| Crystal | Case | Method | Remark | Shortest bond from adsorbate Ni to surface Ir [angstrom] |
|---|---|---|---|---|
| NiCp2 adsorbed on Ir(111), with a quarter layer of O in fcc hollows (2×2) | coverage 0.98 × 10¹⁴ cm⁻², molecular state | vdW-DF2 | partly dissociated, with a bond stretched by over 18% | 2.56 |